DFT results

Crystal & Case & Theory & Remark & EB, positive when bound, relative to interstitial H 5.0 Å deep in amorphous SiO₂, EF at the centre of the amorphous InGaZnO₄ gap [eV] \\
\hline
C on O's site with added H near the interface of amorphous SiO2 on amorphous InGaZnO4 (model 2) & 1.7 Å into the amorphous SiO2 from interface 1 & DFT-r2SCAN & one site in one model; includes a wider rearrangement of the stack; an unsure charge correction; not checked against measurements & 0.21 \\